Calculated properties

[LAK on r2SCAN geometries] Ga2O3 (amorphous), O atom (bonded to 3 Ga; 3.49 Å from the defect) at interstitial H (charge -1; as H on metal; nearest metals Ga at 1.5 Å, Ga at 2.6 Å, Ga at 3.4 Å, Ga at 3.4 Å and Ga at 3.5 Å) (remark: such values missed their lab check; a learned potential made the glass; usually not the lowest form at this charge): ¹⁷O quadrupolar coupling constant C_Q = 5.14 MHz
[HSE06 on r2SCAN geometries] gallium zinc oxide (amorphous, 2 Ga per 1 Zn), O atom (bonded to 2 Ga and 1 Zn at 1.83 to 1.95 Å), defect-free quenched configuration #3 (remark: such values missed their lab check; a learned potential made the glass): ¹⁷O quadrupolar coupling constant C_Q = 5.63 MHz
[HSE06 on r2SCAN geometries] indium gallium oxide (amorphous, 1 In per 2 Ga), O atom (bonded to 1 In and 2 Ga; to 2 In and 1 Ga without the defect; 3.18 Å from the defect) at an O vacancy with one H 4.3 Å away (charge +1; as H on metal; the missing O was bonded to 1 In and 2 Ga; the metals nearest to the vacant site are Ga at 1.9 Å, In at 2.0 Å, Ga at 2.3 Å, In at 2.9 Å and Ga at 3.5 Å) (remark: such values missed their lab check; a learned potential made the glass): ¹⁷O quadrupolar coupling constant C_Q = -4.77 MHz
[r2SCAN meta-GGA] amorphous In-Ga-Zn oxide (In:Ga:Zn = 2:1:3), O atom (bonded to 2 In and 2 Ga; 3.54 Å from the defect) at interstitial H (charge +1; as a hydroxyl; nearest metals Zn at 2.4 Å, Zn at 2.5 Å, In at 2.5 Å, Ga at 2.7 Å and In at 2.7 Å) (remark: such values missed their lab check; a learned potential made the glass; includes a lasting rearrangement of the glass): ¹⁷O quadrupolar coupling constant C_Q = 2.89 MHz, EFG tensor asymmetry = 0.56
[HSE06 on r2SCAN geometries] indium zinc oxide (amorphous, 1 In per 2 Zn), O atom (bonded to 2 In and 2 Zn; 2.88 Å from the defect) at interstitial H (charge -1; as H on metal; nearest metals Zn at 1.8 Å, In at 2.0 Å, Zn at 2.8 Å, Zn at 3.0 Å and In at 3.0 Å) (remark: such values missed their lab check; a learned potential made the glass; usually not the lowest form at this charge): ¹⁷O quadrupolar coupling constant C_Q = 2.76 MHz
[r2SCAN meta-GGA] amorphous InGaZnO_x (In/Ga/Zn molar ratio 3/2/1), O atom (bonded to 2 In, 1 Ga and 1 Zn; 3.26 Å from the defect) at an O vacancy (charge 0; the missing O was bonded to 3 In and 1 Ga; nearest metals Ga at 1.6 Å, In at 2.0 Å, In at 2.6 Å, In at 2.6 Å and In at 3.6 Å) (remark: such values missed their lab check; a learned potential made the glass): ¹⁷O quadrupolar coupling constant C_Q = -1.96 MHz, EFG tensor asymmetry = 0.66
[LAK on r2SCAN geometries] amorphous InGaZnO_x (In/Ga/Zn molar ratio 1/1/2), O atom (bonded to 2 Ga and 1 Zn; 3.10 Å from the defect) at an O vacancy (charge +2; the missing O was bonded to 2 Ga and 1 Zn; nearest metals Zn at 2.6 Å, Ga at 2.9 Å, Ga at 3.0 Å, Zn at 3.1 Å and Zn at 3.2 Å) (remark: such values missed their lab check; a learned potential made the glass; includes a lasting rearrangement of the glass): ¹⁷O quadrupolar coupling constant C_Q = 3.77 MHz
[LAK on r2SCAN geometries] gallium zinc oxide (amorphous, 5 Ga per 1 Zn), O atom (bonded to 3 Ga; 2.76 Å from the defect) (the lower in coupling of 2 such) at an O vacancy holding one H (charge -1; as H on metal; the missing O was bonded to 3 Ga; nearest metals Ga at 1.6 Å, Ga at 2.1 Å, Ga at 2.2 Å, Zn at 3.2 Å and Ga at 3.6 Å) (remark: such values missed their lab check; a learned potential made the glass; metals trap two of the electrons): ¹⁷O quadrupolar coupling constant C_Q = 5.41 MHz
[HSE06 on r2SCAN geometries] amorphous InGaZnO_x (In/Ga/Zn molar ratio 1/2/1), O atom (bonded to 1 In and 2 Ga at 1.85 to 2.20 Å), defect-free quenched configuration #8 (remark: such values missed their lab check; a learned potential made the glass): ¹⁷O quadrupolar coupling constant C_Q = 6.20 MHz
[r2SCAN meta-GGA] amorphous In-Ga oxide (In:Ga = 2:1), O atom (bonded to 2 In and 1 Ga; 3.46 Å from the defect) at interstitial H (charge -1; as a hydroxyl; nearest metals Ga at 2.5 Å, In at 2.5 Å, In at 2.9 Å, In at 2.9 Å and Ga at 2.9 Å) (remark: such values missed their lab check; a learned potential made the glass; metals trap two of the electrons, and in HSE06 such forms are almost never as stable as charge +1; includes a lasting rearrangement of the glass): ¹⁷O quadrupolar coupling constant C_Q = 3.68 MHz, EFG tensor asymmetry = 0.23
[HSE06 on r2SCAN geometries] indium gallium oxide (amorphous, 1 In per 1 Ga), O atom (bonded to 3 In; 2.95 Å from the defect) at an O vacancy (charge 0; the missing O was bonded to 1 In and 2 Ga; nearest metals In at 1.3 Å, Ga at 1.6 Å, In at 3.5 Å, Ga at 3.5 Å and Ga at 3.5 Å) (remark: such values missed their lab check; a learned potential made the glass; includes a lasting rearrangement of the glass): ¹⁷O quadrupolar coupling constant C_Q = 4.78 MHz
[HSE06 on r2SCAN geometries] gallium zinc oxide (amorphous, 1 Ga per 2 Zn), O atom (bonded to 2 Ga and 2 Zn; 2.65 Å from the defect) at an O vacancy with one H 2.1 Å away (charge +1; as H on metal; the missing O was bonded to 3 Ga; the metals nearest to the vacant site are Ga at 1.9 Å, Ga at 2.2 Å, Ga at 2.4 Å, Zn at 2.6 Å and Zn at 2.7 Å) (remark: such values missed their lab check; a learned potential made the glass): ¹⁷O quadrupolar coupling constant C_Q = -2.37 MHz